Al4PtCo3 [R3] by DFT (LDA) (remark: doubtful: it includes the strain energy of another functional's geometry) → formation energy -0.62 eV atom⁻¹
AlCuMg14 [P-6m2], neutral Mg vacancy defect (next to 2 Al and 10 Mg), 48 atoms per supercell, pure elements as reference by hybrid DFT (HSE06) (remark: doubtful: it includes the strain energy of another functional's geometry) → defect formation enthalpy ΔH_f 0.86 eV